Computed values

* CaCd in Pnma, on the lattice of CaZn: DFT (PBEsol) B0 44 GPa
* intermetallic Nb2NiBi in P21/m: DFT-LDA DOS near EF (about ±0.2 eV) 0.861 states/eV per atom